Calculated properties

Q: What does PBE+D3 give for a phosphorus atom occupying a selenium lattice site (P_Se) (next to 3 Bi and 3 Sb) in BiSb₃Se₃Te₃ (Cm) (substituted fraction x = 1/9) (remark: doubtful)?
A: The net spin magnetic moment per cell is 0.004 μ_B and the max. atomic spin moment ms is 0.001 μ_B.

Task: estimate the PBEsol result for RuCoNi₂PtAl₅ (Amm2) (remark: doubtful: it includes the strain energy of another functional's geometry).
Answer: ΔHf -0.71 eV atom⁻¹

Task: estimate the PET-OMat-S (machine-learned potential) result for a neutral nitrogen interstitial (Nᵢ) in fcc titanium (pure-element reservoirs, 27-atom supercell).
Answer: formation energy E_f -3.87 eV

Task: estimate the PBEsol result for a mercury atom occupying an indium lattice site (Hg_In) in Ag₆InSn (P4/mmm) (substituted fraction x = 1/4) (remark: doubtful: the k-mesh, or the interpolation on it, may be too coarse).
Answer: density of states N(E) averaged over approximately EF ± 0.4 eV 0.280 states/eV per atom

Q: What does vdW-DF-C09 give for a zirconium atom occupying a tantalum lattice site (Zr_Ta) in Li₂TaNbO₆ (R3̄) (substituted fraction x = 1/4) (remark: doubtful: it includes the strain energy of another functional's geometry)?
A: The ΔE_sub is 1.49 eV.

Q: What does LDA give for AuIn (Pm)?
A: The computed energy gap is 0.00 eV.
Experiment gives AuIn (phase not stated) a band gap of 0 eV (a metal, no gap).

Q: What does EAM (force field) give for Fe₂CoPd (P4/mmm)?
A: The bulk modulus B is 160 GPa.

Task: estimate the PBE result for a phosphorus atom occupying a carbon lattice site (P_C) in ZnSiCS (R3m) (substituted fraction x = 1/7).
Answer: ΔE_sub -1.70 eV

Task: estimate the PET-OMat-S (machine-learned potential) result for AuPTeI (Pmc2₁).
Answer: average volume per atom 28.3 Å^3/atom

Task: estimate the r²SCAN result for Pb substituting for Mo (next to 4 Mo and 4 Ta) in TaMo5 (Cmmm) (5% Pb).
Answer: density of states N(E) averaged over approximately EF ± 0.4 eV 0.553 states/eV per atom

Task: estimate the LDA result for Ni₃In₂Sb₂ (Cm).
Answer: density of states N(E) averaged over approximately EF ± 0.2 eV 0.471 states/eV per atom

Q: What does PBEsol give for a LaIn₃(111) slab (Pm3̄m) (5.4 Å thin film)?
A: The density of states N(E) averaged over approximately EF ± 0.2 eV is 0.528 states/eV per atom.

Q: What does r²SCAN give for Zr₂CN (P4/mmm) (remark: doubtful: it includes the strain energy of another functional's geometry)?
A: The mixing enthalpy with respect to Fm3̄m ZrN and Fm3̄m ZrC is -55.64 meV per atom.

Task: estimate the PBE result for a RuNiSi₄(100) slab (C2/m) (12.4 Å thin film).
Answer: density of states N(E) averaged over approximately EF ± 0.2 eV 0.350 states/eV per atom

Q: What does PBEsol give for neutral antisite phosphorus on the aluminum sublattice (P_Al) in In₃AlP₃Sb (R3m) (pure-element reservoirs, 32-atom supercell) (remark: doubtful: it includes the strain energy of another functional's geometry)?
A: The formation energy E_f is 2.24 eV.

Task: estimate the PBE result for AlN (Fm-3m).
Answer: polycrystalline P-wave velocity 11.54 km s⁻¹, S-wave velocity of the polycrystalline material 7.286 km s⁻¹ and Debye temperature from elastic constants 1171 K
In the lab, AlN (P63mc) shows a longitudinal speed of sound of 11 km/s. In the lab, AlN (wurtzite, P63mc) shows a transverse speed of sound of 6333 m/s and a Debye temperature of 1150 K.